monoclinic HfO$_{2}$ in P2$_{1}$/c, Cu at an interstitial site next to Al substituting for Hf ($\mathrm{Cu_{i}}$–$\mathrm{Al_{Hf}}$), charge -1, spin 1/2, about C1 symmetry, nucleus: Hf with 7 O at 2.04 to 2.27 Å, 4.53 Å from the atom with the most spin | HSE06 (remark: hardly checked against measurements for such a metal; this charge is never the stable one; the orbital term is left out, and may be large; the isotropic part lacks core polarization) | isotropic ¹⁷⁷Hf hyperfine coupling a: 35.5 MHz | axial ¹⁷⁷Hf hyperfine coupling b (A∥ = a + 2b): 0.97 MHz